Relaxed structures from a DFT study of the aqueous oxidation of the Si-Si bond of Si(SiH3)(OH)2-SiH3 (a cluster model of silicon) by H2O2; 4 further explicit waters, multistep oxidation

They can include metastable forms and fragments. Learned potentials proposed many of the starting structures.

The reactants' complex (18 H, 8 O and 3 Si atoms, singlet), relaxed in B3LYP-D4 in a continuum of water:
29
pbc="F F F"
O 0.78 0.025 1.476
Si -0.155 1.237 0.833
O -1.025 0.672 -0.472
Si 1.184 2.975 -0.023
Si -1.611 1.867 2.571
O -2.062 -1.825 -0.098
O -1.586 -2.821 -1.022
O 0.746 -1.882 -2.055
O -0.69 -2.225 2.152
O 0.068 0.565 -2.977
O 2.549 -1.08 -0.154
H 1.496 -0.363 0.888
H -1.457 -0.219 -0.385
H 0.362 3.96 -0.775
H 1.865 3.685 1.093
H 2.223 2.427 -0.937
H -0.852 2.364 3.75
H -2.44 0.707 2.998
H -2.522 2.95 2.111
H -1.6 -2.068 0.759
H -0.737 -2.437 -1.376
H 1.076 -2.493 -2.731
H 0.528 -1.038 -2.531
H -0.074 -1.468 2.008
H -0.131 -3.016 2.135
H -0.408 0.713 -2.125
H -0.616 0.605 -3.663
H 1.96 -1.397 -0.884
H 3.132 -0.423 -0.566

The products' complex (18 H, 8 O and 3 Si atoms, singlet), relaxed in B3LYP-D4 in a continuum of water:
29
pbc="F F F"
O 1.008 -0.176 0.866
Si -0.603 -0.484 0.686
O -1.409 0.835 0.135
Si -1.589 -1.092 2.718
Si -0.145 -3.079 -1.095
O -0.692 -1.683 -0.418
O 0.912 0.028 -3.383
O -0.901 3.094 1.693
O -1.005 1.64 -2.343
O 1.532 2 2.327
O 2.631 -0.515 -1.329
H 1.269 0.62 1.412
H -1.27 1.14 -0.814
H -3.031 -1.407 2.535
H -1.47 0.016 3.702
H -0.912 -2.293 3.277
H 1.159 -3.462 -0.504
H -1.138 -4.152 -0.848
H 0.007 -2.873 -2.555
H 2.109 -0.361 -0.506
H 0.552 -0.829 -3.657
H -1.523 3.119 2.437
H -1.194 2.335 1.139
H -1.801 1.542 -2.888
H -0.329 1.038 -2.754
H 0.693 2.5 2.159
H 2.238 2.553 1.959
H 1.549 -0.185 -2.653
H 3.353 0.13 -1.298

An intermediate (18 H, 8 O and 3 Si atoms, singlet), relaxed in B3LYP-D4 in a continuum of water:
29
pbc="F F F"
O -2.114 2.01 -1.208
Si -0.627 1.334 -0.551
O -1.393 -0.103 0.043
Si -0.392 3.165 0.927
Si 0.426 1.184 -2.669
O 1.261 0.775 1.521
O 1.03 0.634 0.088
O 1.744 -1.718 -0.414
O -0.483 -1.217 2.326
O -0.593 -2.384 -1.292
O 1.697 -2.79 1.932
H -2.541 1.498 -1.913
H -0.967 -0.898 1.522
H -1.181 4.339 0.448
H -0.908 2.873 2.297
H 1.009 3.647 1.076
H 0.911 2.539 -3.067
H 1.592 0.264 -2.791
H -0.563 0.772 -3.709
H 0.699 0.063 1.917
H 1.799 -2.184 0.494
H 0.897 -2.079 -0.851
H 1.494 -0.709 -0.216
H -1.049 -1.022 3.087
H -1.004 -1.59 -0.869
H -2.36 -0.036 -0.002
H -0.742 -2.278 -2.244
H 1.501 -3.74 1.911
H 0.857 -2.349 2.207

An intermediate (18 H, 8 O and 3 Si atoms, singlet), relaxed in B3LYP-D4 in a continuum of water:
29
pbc="F F F"
O 0.573 -1.141 0.284
Si -0.199 -0.414 -1.057
O -0.877 0.961 0.232
Si 1.034 1.286 -2.133
Si -2.47 -0.834 -1.547
O 0.222 -1.706 -2.207
O 1.675 -1.794 -2.385
O 2.535 0.301 1.639
O 0.945 2.488 1.374
O -0.502 -1.695 2.777
O -2.349 0.235 2.305
H 1 -1.981 0.052
H -0.203 1.588 0.638
H 2.406 1.423 -1.57
H 1.169 0.999 -3.587
H 0.38 2.618 -2.005
H -2.696 -2.092 -2.307
H -2.994 0.291 -2.372
H -3.293 -0.895 -0.308
H 1.343 3.183 0.828
H 1.76 -1.703 -3.35
H 3.334 0.305 1.091
H 1.891 -0.256 1.144
H 1.65 1.8 1.492
H -0.072 -1.5 1.912
H -1.768 -0.511 2.604
H 0.153 -1.443 3.446
H -3.175 -0.184 2.017
H -1.47 0.672 0.993
